With r²SCAN and r²SCAN+rVV10, we obtain for As2Se2S (space group C2/m, monoclinic) a static k value of 44.0.
With r²SCAN and r²SCAN+rVV10, we obtain for γ-ZrP (Zr(H2PO4)(PO4)·2H2O) a static k value of 7.2.
With r2SCAN meta-GGA, we obtain for Cd2Ru(CN)6 (space group P-31m) a static k value of 6.8.
Calculations on Tl2SiSe3 (space group P-1, triclinic) with r²SCAN and r²SCAN+rVV10 yield a static k value of 19.5.
Calculations on RhPS (space group P213, cubic) with r2SCAN meta-GGA yield a static k value of 18.3.
With r2SCAN meta-GGA, we obtain for ZnGaPS (space group R3m, rhombohedral) a static k value of 10.1.
With r2SCAN meta-GGA, we obtain for BaAl2O(BO3)2 (space group R32, rhombohedral) a static k value of 5.8.
Calculations on SiOF2 (space group Pbcm, orthorhombic) with r²SCAN and r²SCAN+rVV10 yield a static k value of 3.3.